First-principles data

crystal, symmetry, case, functional, calculated bandgap [eV]
In2BiSe, "R-3m, rhombohedral", constrained to the In2BiTe lattice, r2SCAN, 0.0